Computed values

When GeSiH$_{2}$Cl$_{2}$ in Pmmn is calculated with DFT (r2SCAN), the net magnetization is 0.00 Bohr magnetons per atom. We ran DFT (r2SCAN) on ZnGa4As4Te in I-4 and found that its net magnetization is 0.00 Bohr magnetons per atom. We ran DFT (r2SCAN) on ScMo$_{3}$ in Fm$\bar{3}$m and found that its net magnetization is 0.00 Bohr magnetons per atom. When Ga$_{2}$PBr$_{3}$ in I$\bar{4}$2d is calculated with DFT (r2SCAN), the net magnetization is 0.00 Bohr magnetons per atom.